Simulation summary

| crystal | case | theory | shortest bond length from Sb to F [Å] | longest bond length from Sb to F [Å] | bond length from Sb to water [Å] |
|---|---|---|---|---|---|
| [SbF4(H2O)]⁻(aq) | distorted square-pyramidal environment, total spin 0 | B3LYP-D4/C-PCM with no outer waters | 1.998 | 2.118 | 2.751 |